{"compound": "monoclinic SrCaMg2", "space_group": "C2/m", "method": "SevenNet-0 (machine-learned potential)", "highest Γ-point phonon frequency of the simulation cell [cm^-1]": 156.0}
{"compound": "tetragonal Pt3Si", "space_group": "I4/mcm", "method": "PET-OMAD-S (machine-learned potential)", "highest Γ-point phonon frequency of the simulation cell [cm^-1]": 398.9}